Computed values

r2SCAN gives Y6Bi2O6Te (I4/mmm) a contrast of the reflectance between polarisations at 633 nm of 14 points and a redness a* less yellowness b* of 27.

PBEsol gives BaAg3AlSi (P-6m2) a shear modulus of 14 GPa and a Young's modulus of 38 GPa.

r2SCAN, from the Fermi surface gives NdPdSb2 (P4/nmm) a mean plasma frequency of 3.83 eV.

r2SCAN predicts that the (100) surface of Th3P4-type Ti3N4 (I-43d) (remark: may be polar) has a surface energy of 1.41 J/m².

r2SCAN+U gives La2FeInO6 (C2/m) a largest atomic moment of 4.00 μB, a magnetisation of 0.00 T and a lead of parallel spins over the best other order of -17 meV per magnetic atom.

r2SCAN predicts that BaOs2Si2 (Pnma) has a density of 9.49 g/cm³, an energy above competing phases of 378 meV/atom, a cohesive energy of 5.69 eV/atom and a states at Fermi level of 0.62 per eV per atom.

anisotropic Eliashberg theory in PBEsol predicts that TiVAl4B12 (P6mm) has a superconducting temperature by anisotropic Eliashberg theory of 3.7 K.

G0W0@r2SCAN gives ordered Ta0.5Nb0.5N (P-6m2) a lifetime of electrons at 2 eV by G0W0 of 24.0 fs, an inelastic mean free path of electrons at 2 eV by G0W0 of 15.0 nm, an inelastic mean free path of electrons at 5 eV by G0W0 of 1.5 nm, a lifetime of holes at 2 eV by G0W0 of 14.6 fs and an inelastic mean free path of holes at 2 eV by G0W0 of 7.1 nm.

r2SCAN's bands fitted to HSE06's (with spin-orbit coupling) gives half-Heusler ScPdBi (temperature: 300, bands: hse06, carriers: holes, doping: 19) a band gap of the bands used, in HSE06 with spin-orbit coupling of 0.24 eV.

r2SCAN+rVV10 gives Tl2GeS4 (P-1) a shear modulus of 9 GPa and a Young's modulus of 23 GPa.

r2SCAN predicts that CsPt9AgGeSb2 (Amm2) has a calculated band gap of 0.00 eV.

r2SCAN predicts that ordered NiIn0.5Ga0.5 (P-6m2) has a net moment of 0.00 μB per atom.